Calculated properties

Q: What does PBE0-D3(BJ) give for gaseous AlBr3?
A: The dipole moment is 0.00 D, the highest occupied molecular orbital (HOMO) energy is -8.61 eV, the theoretical ΔE_HOMO-LUMO is 6.89 eV, the E_ZPVE is 9.5 kJ/mol, the standard entropy S° at 298 K is 345 J/(mol K) and the strongest infrared absorption peak, harmonic wavenumber is 507 cm-1.

Q: What does HSE06 (relaxed in HSE06) give for a substitutional nitrogen impurity (N_O) in amorphous In-Ga-Zn-O of composition In:Ga:Zn = 1:3:2 (on O site, pre-defect bond distances to Ga/Zn/In = 1.84/1.89/2.16 Å) (remark: a learned potential made the glass; not checked against measurements, and a related check on crystals missed; one site in one model; may include the glass's own relaxation)?
A: The defect correlation energy U_eff is 0.67 eV.

Task: estimate the r2SCAN result for copper diffusion by exchange with a vacancy in Co1 Si2 [Fm3̄m] (on the Co sublattice, in a pair with one Co vacancy) (remark: not checked against measurements).
Answer: solute–vacancy binding energy (positive = attractive) -0.02 eV

Q: What does HSE06 give for C adsorbed on free-standing single-layer 2H-WS₂ (remark: the same atoms are lower as another defect; such values missed their lab check)?
A: The trap level Et − Ev (0/−) is 2.54 eV, the trap depth Ec − Et (0/−) is -0.18 eV and the CTL (0/-1) w.r.t. vacuum is -3.57 eV.

Task: estimate the ωB97M-V//ωB97X-D3(BJ) result for gaseous Ru(C6H6) (name: (benzene)ruthenium).
Answer: Ru 4d weight in the hole orbital created by vertical ionization 71 %, C 2p weight in the hole orbital created by vertical ionization 26 % and RMS radius of the vertically ionized orbital 1.6 Å

Q: What does r²SCAN + Boltzmann transport with a constant mean free path give for Heusler Pd2HfAl [Fm-3m] (r2SCAN structure) (remark: not checked against measurements; the lattice has imaginary phonons at 295 K in one or more functionals)?
A: The transverse orbital magnetoresistance Δρ/ρ at Bλ = 100 T nm (averaged over three axes) is 1.3 %, the transverse orbital magnetoresistance Δρ/ρ at Bλ = 1000 T nm (averaged over three axes) is 42 %, the orbital LMR at B × MFP = 100 T nm (mean of three axes) is 0.76 % and the orbital LMR at B × MFP = 1000 T nm (mean of three axes) is 12 %.

Task: estimate the HSE06 result for the arsenic–vacancy pair (AsSi–VSi) in Si (ground-state structure at each charge state q) (remark: the spin is unsure).
Answer: relaxation volume of the defect with charge -1, electron chemical potential at the VBM -22.5 Å³, V_rel (q = -1, EF = CBM) -19.7 Å³, (dE_f/dε_∥)_min over orientations, (001) biaxial strain, tension positive, q = -1, EF = E_VBM 82 meV/%, largest (most positive) strain derivative of the formation energy among defect orientations, (001) biaxial tension, charge state -1, Fermi level at the valence band maximum 219 meV/%, strain derivative of the defect formation energy for uniaxial stress along [110] (tensile strain positive), charge state -1, EF at the VBM, minimum over defect orientations 11 meV/% and formation energy change per unit tensile strain under [110] uniaxial stress, highest value over orientations, q = -1, EF at the valence band maximum 194 meV/%

Q: What does transition-state theory on rev-vdW-DF2//r²SCAN+rVV10 give for the reaction SiMe3(NHSiMe3) → C6H18NSi2* + H* (by C-H scission; SiMe3(NHSiMe3) = hexamethyldisilazane) on clean Ru(0001) (A = 1.01 nm², P = 10 Pa) (remark: this method missed its lab check on sticking probabilities; with estimated vibrations)?
A: The Arrhenius activation energy at 250 °C, relative to the adsorbed state is 0.28 eV, the common logarithm of the forward reaction rate coefficient (per second, from the adsorbed state) at 250 °C is 7.9, the lg(k_rev/s⁻¹), T = 250 °C is 0.3 and the log10 of the reaction probability per surface collision at 250 °C is -2.6.

Task: estimate the TASK result for an O vacancy next to 2 substitutional N on 2 neighboring O sites, near the interface of amorphous Al₂O₃ on amorphous InGa₃Zn₂O₈ (0.7 Å into the a-Al₂O₃ from interface 1) (remark: one site in one model; the glass itself may hold the carrier; the same calculation in HSE06 missed its lab check).
Answer: +3/+2 CTL referenced to the VBM of amorphous InGa₃Zn₂O₈ 0.80 eV

Q: What does PBEsol give for a perfect crystal of bcc Mo (uniaxial extension normal to (310), 0 K, transverse dimensions held constant, no shearing, minimal periodic cell forbids slip, + = tension)?
A: The σnn(ε = 0%) is -0.2 GPa, the σnn(ε = 3%) is 12.7 GPa, the σnn(ε = 6%) is 22.9 GPa, the σnn(ε = 9%) is 30.7 GPa, the σnn(ε = 12%) is 36.3 GPa and the σnn(ε = 15%) is 39.7 GPa.

Task: estimate the ωB97M-V//ωB97X-D3(BJ) result for the fragmentation of gaseous AsClBr⁺ to AsBr⁺ and a neutral Cl atom (remark: not checked against measurements).
Answer: energy change on dissociation at 0 K 3.34 eV

Q: What does r²SCAN-D4//ωB97X-D3(BJ) give for the gas-phase dissociative ionization e⁻ + Hf(NMe2)4 → Hf(NMe2)3 + NMe2⁺ + 2 e⁻ (remark: not checked against measurements; a ground state's spin is unsure; the ion is taken intact, though it has a lower isomer)?
A: The thermochemical threshold at 0 K is 12.45 eV.

Task: estimate the PBE0-D3(BJ) result for gaseous SnCl3(OAc).
Answer: shortest Sn–Cl bond distance between the central atom and a ligand 2.297 Å, r_max(Sn–Cl), central atom to ligand 2.312 Å, shortest Sn–O bond distance between the central atom and a ligand 2.097 Å, r_max(Sn–O), central atom to ligand 2.253 Å, IAO net atomic charge on the central tin atom 1.45 e and q(Sn) of the central atom from Bader analysis 2.21 e

Task: estimate the r²SCAN+rVV10 result for the reaction HF(g) → HF(surface, split or whole) on SnO₂(110) (rutile, fluorinated, initial terminal F: 4.7 nm⁻², initial bridging F: 4.7 nm⁻², HF adsorbed: 6.2 nm⁻²) (cell area 1.29 nm²) (remark: not checked against measurements; a rebuilt layer, which a real surface needn't reach; sensitive to the slab's thickness).
Answer: integral reaction energy at this coverage, averaged from zero coverage -0.63 eV and avg. reaction energy, initial coverage 4.7 nm⁻², final coverage as stated -0.86 eV

Task: estimate the PBEsol on HSE06 geometries result for an aluminum vacancy (VAl) in Al1 N1 (charge 0, spin 3/2, about C3v symmetry, nucleus: Al with 4 N at 1.86 to 1.89 Å, 1.86 Å from the atom with the most spin, mean of 6 alike) (remark: the isotropic part lacks core polarization).
Answer: a_iso(²⁷Al) -7.08 MHz and axial hyperfine coupling constant b of ²⁷Al with A∥ = a + 2b 0.37 MHz

Task: estimate the RPBE on rescaled r²SCAN geometries result for interstitial phosphorus (Pᵢ) diffusion in Al1 Ru1 [Pm3̄m] (remark: not checked against measurements).
Answer: activation barrier for 3D migration neglecting zero-point vibrational energy 0.34 eV and activation energy for three-dimensional migration including r2SCAN zero-point energy 0.31 eV

Q: What does LDA on r²SCAN+rVV10 geometries give for a freestanding Hf₀.₅Zr₀.₅O₂ membrane with (001) faces and 6 cation layers, derived from the polar oIII polymorph (Pca2_1) (P ∥ c, alternating Hf/Zr planes, 1×2 cell, 3 adsorbed F⁻ (+ face) and 3 O → F (− face) per 53 Å²) (remark: not checked against measurements; it may have no barrier to the lower form; only metastable)?
A: The vacuum level step across the film (positive-polarization side minus negative-polarization side) is -0.17 eV.

Q: What does CCSD(T)//PBE0-D3(BJ) give for the gas-phase reaction Si(NMe2)3(NEtMe) → SiH(NMe2)3 + MeN=CHMe (remark: not checked against measurements)?
A: The enthalpy of activation at 298 K (one step) is 312.0 kJ/mol.

Task: estimate the r2SCAN result for an O atom (bonded to 2 Ga and 1 Zn; 3.59 Å from the defect) at interstitial H (charge +1; as a hydroxyl; nearest metals Ga at 2.4 Å, In at 2.6 Å, Zn at 2.6 Å, Ga at 2.8 Å and In at 3.1 Å) in amorphous oxide with a metal composition of In:Ga:Zn = 3:2:1 (remark: such values missed their lab check; a learned potential made the glass).
Answer: ¹⁷O QCC (C_Q) 4.27 MHz and quadrupolar asymmetry parameter ηQ 0.81

Task: estimate the r²SCAN+rVV10//rev-vdW-DF2 result for phosphorus adatom layer on the silicon-terminated (112) surface of the tetragonal polymorph of MoSi₂ (A = 1.24 nm²) (remark: not checked against measurements; the surface itself rearranges; at best metastable in rev-vdW-DF2; may be far too high, as forms that rebuild the surface were set aside).
Answer: average formation energy per adsorbate with respect to PH₃ and H₂ gases, 16.9 adsorbates/nm² -0.10 eV

Task: estimate the r2SCAN result for O vacancy with 2 added H atoms near the amorphous Al₂O₃/amorphous InGaZn₄O₇ interface (0.2 Å into the a-Al₂O₃ from interface 1) (remark: one site in one model; shallow levels aren't counted; the passivant doesn't stay bonded at the defect; a nearby site is lower; a lower state of another sort isn't counted; its depth differs with its charge).
Answer: lowest-formation-energy charge state with the Fermi level at the valence band edge of amorphous InGaZn₄O₇ 4 e and stable charge state at the CBM of amorphous InGaZn₄O₇ 2 e

Q: What does harmonic transition-state theory on RPBE//rev-vdW-DF2 give for the elementary step Mo(NH₂)Br₃* → MoBr₃* + NH₂* on the Mo/N termination of β-Mo₂N(001) (remark: a reactant or product has no intact minimum; further bonds break past the saddle)?
A: The 200 °C forward rate constant, log10(k/s⁻¹) is 1.3, the 300 °C forward rate constant, log10(k/s⁻¹) is 3.3 and the 400 °C forward rate constant, log10(k/s⁻¹) is 4.8.

Task: estimate the r²SCAN+rVV10 result for a free-standing (010) film of 6 cation layers cut from monoclinic (P21/c) ZrO2 (with 1 × (O replaced by NH) on each face per 27 Å² cell) (remark: not checked against measurements).
Answer: specific surface energy (mean of both faces, relative to the crystal and free NH3 and H2O at 0 K) 2.30 J/m^2, relative energy ΔE with the bulk m-phase (P21/c) and isolated NH₃ and H₂O at 0 K as reference states 642.0 meV per cation and formation energy per NH replacing one O of the pristine slab, using NH₃ and producing H₂O (negative if favorable) 1.173 eV

Q: What does r2SCAN give for F-doped amorphous In-Zn-O (one F_O, In:Zn = 2:1) (charge state +1, fluoride ion, bond lengths F–In 2.22 Å, F–Zn 2.26 and 2.37 Å) (remark: a learned potential made the glass)?
A: The harmonic frequency of the defect's highest localized mode with the host clamped is 282 cm-1 and the Bader charge q_Bader of that F is -0.81 e.